Computed values

crystal & space group & system & theory & remark & smallest-magnitude principal value of the ¹⁷O hyperfine tensor [MHz] & ¹⁷O A-tensor eigenvalue of intermediate magnitude [MHz] & ¹⁷O A-tensor eigenvalue of largest magnitude [MHz] & core-polarization contribution to the ¹⁷O isotropic hyperfine coupling constant [MHz] \\
\hline
monoclinic hafnium dioxide & No. 14 & Ca-Cu pair (Ca_Hf–Cu_i), charge +2, spin 1/2, about C1 symmetry, nucleus: O with 2 Hf at 2.07 to 2.10 Å, 1 O at 2.30 Å and 1 Ca at 2.37 Å, with the most spin & DFT-HSE06 & - & 25.4 & 27.3 & -230 & 73.1 \\
magnesia & No. 225 & F-vacancy pair (F_O–V_Mg), charge +1, spin 1, about Cs symmetry, nucleus: O with 6 Mg at 2.05 to 2.14 Å, 5.91 Å from the atom with the most spin & DFT-HSE06 & HSE06, which gave the structure, may spread the hole too far & 1.70 & 1.74 & -6.01 & 2.06 \\
monoclinic zirconium oxide & - & Pt incorporated on the Zr sublattice, charge -1, spin 1/2, about C1 symmetry, nucleus: O with 1 Pt at 1.98 Å and 2 Zr at 2.02 to 2.15 Å, 1.98 Å from the atom with the most spin & DFT-HSE06 & this charge is never the stable one & -5.66 & -5.98 & -12.2 & 1.12 \\